Calculated properties

Task: estimate the r²SCAN+rVV10 result for tetragonal Al<sub>2</sub>FeIr<sub>2</sub>MnSc<sub>2</sub> (space group P-4m2).
Answer: near-Fermi-level density of states (DOS, window half-width ≈ 0.2 eV) 0.672 states/eV per atom, DOS spin polarization near E<sub>F</sub> -35.83 % and largest atomic spin magnetic moment 3.931 μ_B

Task: estimate the r2SCAN meta-GGA result for cubic Ni-Ag-In compound Ni<sub>3</sub>AgIn<sub>4</sub> (space group Im-3m).
Answer: near-Fermi-level density of states (DOS, window half-width ≈ 0.2 eV) 0.365 states/eV per atom

Task: estimate the HSE06+D3(BJ) result for Sn2S3Te (space group P3m1).
Answer: near-Fermi-level density of states (DOS, window half-width ≈ 0.2 eV) 0.143 states/eV per atom

Q: What does r²SCAN+D3(BJ)-ATM give for tetragonal Sc-Cu-Al compound Sc<sub>5</sub>Cu<sub>4</sub>Al (space group P4/mmm)?
A: The near-Fermi-level density of states (DOS, window half-width ≈ 0.2 eV) is 0.650 states/eV per atom.

Q: What does DFT (PBEsol) give for tetragonal V<sub>6</sub>Ga<sub>2</sub>C (vanadium gallium carbide) (space group I4/mmm) (+1.5% biaxial strain parallel to (100), zero out-of-plane strain)?
A: The near-Fermi-level density of states (DOS, window half-width ≈ 0.2 eV) is 0.845 states/eV per atom, the strain energy per atom is 6.136 meV/atom and the average in-plane stress (tensile positive) is 5.564 GPa.

Q: What does HSE06 hybrid DFT give for monoclinic InAu<sub>2</sub>Sb (indium gold antimonide) (space group P2<sub>1</sub>/m)?
A: The near-Fermi-level density of states (DOS, window half-width ≈ 0.2 eV) is 0.391 states/eV per atom.

Q: What does HSE12s give for rhombohedral Ta-Nb-W-Cr compound TaNb<sub>2</sub>W<sub>4</sub>Cr (space group R-3m)?
A: The near-Fermi-level density of states (DOS, window half-width ≈ 0.2 eV) is 0.512 states/eV per atom.

Task: estimate the rev-vdW-DF2 result for Zr6CuBi2 (space group P-62m).
Answer: near-Fermi-level density of states (DOS, window half-width ≈ 0.2 eV) 0.863 states/eV per atom

Task: estimate the r2SCAN meta-GGA result for hexagonal Hf<sub>3</sub>Zr<sub>3</sub>PdSb<sub>2</sub> (hafnium zirconium palladium antimonide) (space group P-62m) ((0001) plane strained biaxially by +4.5%).
Answer: near-Fermi-level density of states (DOS, window half-width ≈ 0.2 eV) 0.507 states/eV per atom, strain energy per atom 59.58 meV/atom and average in-plane stress (tensile positive) 9.450 GPa

Task: estimate the r2SCAN meta-GGA result for monoclinic Ge<sub>3</sub>Ni<sub>4</sub>Si (space group Pm) ((010) plane strained biaxially by +1.5%).
Answer: near-Fermi-level density of states (DOS, window half-width ≈ 0.2 eV) 0.281 states/eV per atom and average in-plane stress (tensile positive) 2.551 GPa

Task: estimate the DFT (PBEsol) result for monoclinic Ca<sub>2</sub>Fe<sub>2</sub>Pb<sub>2</sub>C (calcium iron lead carbide) (space group C2/m) ((001) plane strained biaxially by -1.5%).
Answer: near-Fermi-level density of states (DOS, window half-width ≈ 0.2 eV) 0.555 states/eV per atom, strain energy per atom 2.723 meV/atom and average in-plane stress (tensile positive) -1.397 GPa

Task: estimate the DFT (PBEsol) result for orthorhombic Hf<sub>3</sub>VCo<sub>2</sub>Ge<sub>3</sub> (hafnium vanadium cobalt germanide) (space group Amm2).
Answer: near-Fermi-level density of states (DOS, window half-width ≈ 0.2 eV) 0.803 states/eV per atom, G<sub>VRH</sub> 82.20 GPa, Young's modulus (Voigt–Reuss–Hill average) 213.7 GPa, ν (Hill average) 0.300, polycrystalline longitudinal sound velocity 5.061 km/s and polycrystalline transverse sound velocity 2.706 km/s

Q: What does BLYP give for rhombohedral C<sub>2</sub>N<sub>2</sub>TaZr<sub>3</sub> (space group R-3m)?
A: The near-Fermi-level density of states (DOS, window half-width ≈ 0.2 eV) is 0.303 states/eV per atom.

Q: What does v2-sregTM give for rhombohedral Sc-Ir-Sn compound Sc<sub>2</sub>Ir<sub>3</sub>Sn<sub>2</sub> (space group R3m)?
A: The near-Fermi-level density of states (DOS, window half-width ≈ 0.2 eV) is 0.366 states/eV per atom.

Q: What does r2SCAN meta-GGA give for tetragonal Ir<sub>2</sub>MnNiTa<sub>2</sub>Zn<sub>2</sub> (space group P-4m2)?
A: The near-Fermi-level density of states (DOS, window half-width ≈ 0.2 eV) is 0.372 states/eV per atom.

Q: What does r2SCAN meta-GGA give for tetragonal Ru-Al compound Ru<sub>2</sub>Al<sub>3</sub> (space group I4/mmm)?
A: The near-Fermi-level density of states (DOS, window half-width ≈ 0.2 eV) is 0.244 states/eV per atom.

Q: What does r2SCAN meta-GGA give for trigonal Mn-Fe-Co-Ni compound MnFe<sub>2</sub>Co<sub>4</sub>Ni<sub>2</sub> (space group P3m1)?
A: The near-Fermi-level density of states (DOS, window half-width ≈ 0.2 eV) is 0.880 states/eV per atom, the DOS spin polarization near E<sub>F</sub> is -54.12 % and the largest atomic spin magnetic moment is 2.788 μ_B.

Q: What does TM give for MoCu5 (space group P-62m) (on the lattice of MoNi5) (remark: doubtful: the cell isn't fully relaxed)?
A: The near-Fermi-level density of states (DOS, window half-width ≈ 0.2 eV) is 0.431 states/eV per atom.

Q: What does DFT-LDA give for VSe (space group P63/mmc) (+1.6% uniaxial strain along [1-100]) (remark: not the ground state)?
A: The near-Fermi-level density of states (DOS, window half-width ≈ 0.2 eV) is 1.078 states/eV per atom, the mean carrier speed at the Fermi energy is 2.228 10⁵ m/s, the DOS spin polarization near E<sub>F</sub> is 63.01 % and the largest atomic spin magnetic moment is 2.763 μ_B.

Q: What does rMS-RPBEl give for tetragonal Nb-Ru-Al compound NbRu<sub>2</sub>Al<sub>3</sub> (space group P4/mmm)?
A: The near-Fermi-level density of states (DOS, window half-width ≈ 0.2 eV) is 0.702 states/eV per atom.

Task: estimate the r²SCAN+D3(BJ) result for rhombohedral AsInS<sub>2</sub> (space group R-3m).
Answer: near-Fermi-level density of states (DOS, window half-width ≈ 0.2 eV) 0.192 states/eV per atom and mean carrier speed at the Fermi energy 7.928 10⁵ m/s

Q: What does DFT-LDA give for trigonal CrMoN<sub>2</sub> (chromium molybdenum nitride) (space group P-3m1)?
A: The near-Fermi-level density of states (DOS, window half-width ≈ 0.2 eV) is 0.675 states/eV per atom and the mean carrier speed at the Fermi energy is 4.362 10⁵ m/s.

Q: What does AM05 give for cubic Pd-Au-Sn compound PdAuSn (space group F-43m)?
A: The near-Fermi-level density of states (DOS, window half-width ≈ 0.2 eV) is 0.468 states/eV per atom and the mean carrier speed at the Fermi energy is 9.403 10⁵ m/s.

Q: What does DFT (PBEsol) give for hexagonal Cu-Al compound Cu<sub>3</sub>Al (space group P6<sub>3</sub>/mmc) ((10-10) plane strained biaxially by -0.75%)?
A: The near-Fermi-level density of states (DOS, window half-width ≈ 0.2 eV) is 0.312 states/eV per atom, the strain energy per atom is 0.969 meV/atom and the average in-plane stress (tensile positive) is -1.708 GPa.

Q: What does DFT (PBEsol) give for VFe3 (space group I4/mmm) (remark: doubtful)?
A: The near-Fermi-level density of states (DOS, window half-width ≈ 0.2 eV) is 0.912 states/eV per atom, the mean carrier speed at the Fermi energy is 3.228 10⁵ m/s, the DOS spin polarization near E<sub>F</sub> is -40.74 % and the largest atomic spin magnetic moment is 2.113 μ_B.

Q: What does PBEsol+D3(BJ) give for tetragonal Cd<sub>2</sub>Hg<sub>2</sub>S<sub>3</sub>Te (space group P4mm)?
A: The near-Fermi-level density of states (DOS, window half-width ≈ 0.2 eV) is 0.171 states/eV per atom.

Task: estimate the r²SCAN+rVV10 result for SnBiS (space group C2/m) (at 3 GPa).
Answer: near-Fermi-level density of states (DOS, window half-width ≈ 0.2 eV) 0.208 states/eV per atom

Task: estimate the HSE06 hybrid DFT result for tetragonal SrMnInP (strontium manganese indium phosphide) (space group P4/nmm).
Answer: near-Fermi-level density of states (DOS, window half-width ≈ 0.2 eV) 0.341 states/eV per atom, DOS spin polarization near E<sub>F</sub> -37.50 % and largest atomic spin magnetic moment 4.380 μ_B

Task: estimate the r²SCAN+SOC result for trigonal Ti<sub>6</sub>In<sub>2</sub>N (titanium indium nitride) (space group P-3m1) (at a pressure of 1.5 GPa).
Answer: near-Fermi-level density of states (DOS, window half-width ≈ 0.2 eV) 1.065 states/eV per atom

Task: estimate the HSE06 hybrid DFT result for tetragonal Sr<sub>2</sub>RhFeSi<sub>2</sub> (strontium rhodium iron silicide) (space group P-4m2).
Answer: near-Fermi-level density of states (DOS, window half-width ≈ 0.2 eV) 0.510 states/eV per atom

Task: estimate the BLYP result for cubic Ba<sub>2</sub>RhZnSe<sub>6</sub> (barium rhodium zinc selenide) (space group Fm-3m) (remark: doubtful).
Answer: near-Fermi-level density of states (DOS, window half-width ≈ 0.2 eV) 1.131 states/eV per atom

Task: estimate the DFT (PBEsol) result for Li2CdSn (space group Fm-3m).
Answer: near-Fermi-level density of states (DOS, window half-width ≈ 0.2 eV) 0.327 states/eV per atom, mean carrier speed at the Fermi energy 9.501 10⁵ m/s, G<sub>VRH</sub> 19.95 GPa, Young's modulus (Voigt–Reuss–Hill average) 51.48 GPa, elastic stiffness constant C<sub>11</sub> 48.12 GPa and elastic stiffness constant C<sub>12</sub> 37.17 GPa